Calculated properties

Within B2GP-PLYP-D3(BJ)//ωB97X-D3(BJ), the gas-phase dissociative ionization e⁻ + Ru(C6H6)(chd) → Ru(chd)⁺ + C6H6 + 2 e⁻ (chd: 1,3-cyclohexadiene) (remark: not checked against measurements) is found to have a thermochemical threshold energy at 0 K of 9.71 eV.
interstitial N segregated to the (112)[1-10] STGB of the θ phase CuAl2 (lowest-energy site, one solute atom per 0.83 nm²) was studied in r2SCAN, where its shortest N-Al distance from the solute equals 1.84 Å, its Bader charge of the N solute equals -2.56 e and its Voronoi volume of the N solute equals 10.5 Å³.
the gas-phase reaction Cu(iPr-amd) → Cu + iPr-amd (iPr-amd: N,N'-diisopropylacetamidinato) was studied in a collision-limit estimate on ωB97M(2)//PBE0-D3(BJ) (remark: not checked against measurements), where its log10 of an upper bound on the high-pressure rate constant in s⁻¹ (200 °C) equals -14.5, its log10 of an upper bound on the high-pressure rate constant in s⁻¹ (300 °C) equals -9.0 and its log10 of an upper bound on the high-pressure rate constant in s⁻¹ (400 °C) equals -5.2.
ZrO2:Ba (Pca2₁, 3.12% cation-site substitution, 1.56% of O sites vacant for charge balance) ((001) epitaxial film, +1% biaxial strain, alloy modeled by one Zr31BaO63 SQS) was studied in r2SCAN (remark: not checked against measurements), where its lattice constant a equals 5.361 Å, its lattice constant b equals 5.125 Å and its lattice constant c equals 5.096 Å.
Within rev-vdW-DF2//r²SCAN+rVV10, WCl5 adsorbed on a full inhibitor layer of acetylacetone (enol) (bound by Hacac + OH* → C5H7O2* + H2O; 3.6 per nm²), less one molecule per cell, on amorphous Al2O3 with 7.2 OH per 100 Å² of surface (1.11 nm² supercell) (remark: not checked against measurements; one patch of a glass that a learned potential made; the slab has a lower form) is found to have a molecular adsorption energy (negative if bound) of -0.95 eV.
Co diffusion by exchange with a vacancy in Ti2AlC (space group P63/mmc, No. 194) (on the Al sublattice, in a pair with one Al vacancy) was studied in PBEsol on r²SCAN geometries (remark: not checked against measurements; a lower path may be missing; activation energies built on it missed their lab check), where its migration barrier (within the (001) plane) equals 0.93 eV and its top of the highest hop in which the guest moves (above the lowest guest-vacancy pair) equals 0.42 eV.
Ge on Al's site in In3AlAs4 (space group P-43m) (an ordered alloy) was studied in DD-RSH-CAM + a hydrogenic model with r²SCAN's band mass (remark: spin-orbit coupling matters here, and is left out; this method missed its lab check), where its transition level above valence band (+1/0) equals 1.15 eV and its transition level below conduction band (+1/0) equals 0.00 eV.
The reaction O-H* + Ru(C6H6)(chd) → O-Ru(C6H6)(chd·H)* (Ru(C6H6)(chd) = (benzene)(1,3-cyclohexadiene)ruthenium) at a full inhibitor layer of bis(dimethylamino)dimethylsilane (bound by SiMe2(NMe2)2 + H* → SiC4H12N* + C2H7N; 2.1 per nm²) on amorphous SiO2 with 4.1 OH per 100 Å² of surface (1.45 nm² supercell) was studied in HSE06-D3(BJ)//r²SCAN+rVV10 (remark: not checked against measurements; one patch of a glass that a learned potential made; the slab has a lower form), where its transition-state energy (relative to the separated reactants) equals 1.61 eV, its activation barrier (from the adsorbed state) equals 2.40 eV, its shift of the transition-state energy by the inhibitor (inhibited less uninhibited surface, each at its best site) equals 1.94 eV and its reaction energy (from the separated reactants to the adsorbed products) equals 0.81 eV.
An O atom (bonded to 3 In and 1 Zn; 3.89 Å from the defect) at interstitial H (charge -1; as H on metal; nearest metals Zn at 1.7 Å, In at 2.0 Å, Zn at 2.7 Å, In at 2.8 Å and In at 3.2 Å) in amorphous oxide of In and Zn in the atomic ratio 2:1 was studied in r2SCAN (remark: such values missed their lab check; a learned potential made the glass; usually not the lowest form at this charge), where its quadrupole coupling C_Q of ¹⁷O equals 3.18 MHz and its field-gradient asymmetry η equals 0.36.
Within rev-vdW-DF2, the band of the Mo-Cl stretch of Cl bonded to Mo (mixed with the motion of the slab's own bonds; one mode per cell) at the reacting site after the step MoO2Cl2 → MoO2Cl* + Cl* on Si(100)-p(2×2) (clean, buckled dimers) (cell area 1.2 nm²) (remark: the product may have lower forms; less sure, as it couples to atoms that were held) is found to have a harmonic wavenumber of 375 cm-1.
A C atom (bonded to 3 H and O) of intact adsorbed MeOH on bare CoSi2(111), ending in a Si-Co-Si trilayer (coverage 0.91 per nm²) was studied in PBEsol ΔSCF on r²SCAN+rVV10 geometries (remark: its lab check passed, but had no case like this), where its core-level C 1s binding energy (from the Fermi level, calibrated to one measured line) equals 286.61 eV.
a wurtzite Al0.67Sc0.33N(0001) capacitor with short-circuited Pt(111) electrodes (8 cation planes thick, ordered alloy with zigzag chains of the rarer cation, at +1% biaxial strain, fcc Pt strained to fit the film, abrupt single-domain model) was studied in LDA on r²SCAN+rVV10 geometries (remark: the same calculation in HSE06 missed its lab check), where its electron barrier (interface that the polarization points away from) equals 1.40 eV, its electron barrier (interface that the polarization points toward) equals 1.57 eV, its hole barrier (interface that the polarization points away from) equals 1.15 eV and its hole barrier (interface that the polarization points toward) equals 0.98 eV.